Calculated properties

Compound & Space group & Theory & Density of states within about 0.2 eV of the Fermi level [states/eV per atom] \\
\hline
HfNi₂Si₂ & I4/mmm & LDA & 0.508 \\